crystal & functional & remark & Ta_Ir–V_Ir pair migration barrier along [001] [eV] & Ta_Ir–V_Ir pair migration barrier along [1$\bar{2}$0] [eV] & migration activation energy E$_m$ of interstitial(cy) Ta parallel to [001] [eV] & migration activation energy E$_m$ of interstitial(cy) Ta parallel to [1$\bar{2}$0] [eV] \\
\hline
tantalum grain-boundary diffusion along the CSL Σ5 (210)[001] symmetric tilt boundary in face-centred cubic iridium & RPBE & the same calculation in r2SCAN missed its lab check & 1.72 & 1.76 & 1.82 & 2.22 \\